{"formula": "Rb2Ta2WTeO12", "sg": "C2/m", "xc": "DFT-HSE06", "formation energy [eV per atom]": -2.3}
{"formula": "Cu2NiAl", "sg": "No. 216", "xc": "DFT-r2SCAN", "formation energy [eV per atom]": -0.3}
{"formula": "Ba4Ta7O15", "sg": "No. 123", "xc": "DFT-r2SCAN", "formation energy [eV per atom]": -2.9}
{"formula": "Sr7CrTa4V4O24", "sg": "P1", "xc": "r²SCAN+U", "formation energy [eV per atom]": -3.1}